Computed values

Calculations on a hydrogen interstitial adjacent to a carbon atom occupying an oxygen lattice site in alpha-aluminum(III) oxide (R-3c) (defect charge of +1) with DFT-r2SCAN (remark: such values missed their lab check) yield an O 1s initial-state CLS (binding-energy scale, perfect-crystal reference) of one atom at a distance of 1.8 Å from the defect centre of 2.03 eV, an initial-state O 1s core-level shift (CLS) in binding energy vs. pristine bulk, mean over 2 atoms 2.3 Å from the defect centre of 0.24 eV, an O 1s initial-state CLS (binding-energy scale, perfect-crystal reference) of one atom at a distance of 2.5 Å from the defect centre of 0.38 eV, an initial-state O 1s core-level binding-energy shift relative to the perfect crystal (single atom 2.7 Å from the defect center, lower value of the 2 inequivalent sites at that distance) of 0.24 eV, an initial-state ΔEB(O 1s) w.r.t. perfect crystal (one atom at r = 2.7 Å from defect center, higher-valued of 2 site types at this r) of 0.44 eV and an O 1s initial-state CLS (binding-energy scale, perfect-crystal reference) of one atom at a distance of 2.8 Å from the defect centre of 0.37 eV. Calculations on a Hf atom (bonded to 5 O at 1.94 to 2.15 Å; 2.2 Å from the defect's centre; 0.8 Å into the amorphous HfO2 from the interface) at an O vacancy (charge +1; spin moment 1 μB; 2.7 Å into the amorphous HfO2 from the interface) in a stack of amorphous HfO2 on an amorphous SiO2 substrate with r2SCAN ΔSCF on HSE06 geometries (remark: atoms' shifts narrowly missed their lab check; one small model of the interface; the mean of any spin-split line; includes a wider rearrangement of the stack; includes a move of the unpaired electrons, which photoemission may not show; the frozen core made Hf's shifts 21% too large in test molecules) yield a Hf 4f core-level shift (CLS) referenced to the same atom in the defect-free cell of -0.26 eV. Calculations on gaseous InCl2(NH3)⁺ (singlet, cation of: amminedichloroindium) with ωB97X-D3(BJ) yield a Hirshfeld atomic charge of In of 0.83 e, a Hirshfeld (stockholder) charge of each Cl atom of -0.12 e and a Hirshfeld charge of the ammine ligand of 0.40 e. With r2SCAN+rVV10 with HSE06 band edges, we obtain for a beryllium atom occupying an indium lattice site in zincblende indium monoarsenide (F-43m) (remark: this method missed its lab check) a max. stable charge state q of 0.00 e and a lowest thermodynamically stable charge state of -1 e. Calculations on a metal with a share of the trapped electrons at interstitial H (charge -1; with two electrons trapped on metals) in a-InGaZnO (In:Ga:Zn = 1:1:2) with HSE06 on r2SCAN geometries (remark: such values missed their lab check; a learned potential made the glass; some sites may ionize in a larger cell; some sites include a lasting rearrangement of the glass; most sites are probably less stable than at charge +1) yield an average magnitude of C_Q(⁶⁷Zn) over 8 such Zn sites of 21.7 MHz, a ⁶⁷Zn C_Q magnitude (min of 8 Zn sites) of 12.4 MHz, an unsigned ⁶⁷Zn QCC (C_Q), max. over 8 Zn sites of 30.8 MHz and a 1σ scatter of absolute ⁶⁷Zn C_Q values over 8 sites occupied by Zn of 5.8 MHz. With rev-vdW-DF2, we obtain for the reaction CH2N* → HCN* + H* on Mo(111) (remark: this method missed its lab check) an activation barrier relative to the adsorbed reactant of 0.49 eV. With DFT-r2SCAN, we obtain for an O atom (bonded to 1 In, 1 Ga and 2 Zn at 1.97 to 2.24 Å) in a-InGaZnO (In:Ga:Zn = 3:1:2) (non-defective cell, melt-quench realization 5) (remark: such values missed their lab check; a learned potential made the glass) a ¹⁷O quadrupolar coupling constant C_Q of 2.88 MHz and an electric-field-gradient (EFG) asymmetry η of 0.51. With CCSD(T)//ωB97X-D3(BJ), we obtain for the gas-phase ion-pair dissociation e⁻ + SiBr3I → SiBr2I⁺ + Br⁻ + e⁻ (remark: not checked against measurements) a thermodynamic threshold energy at 0 K of 7.85 eV.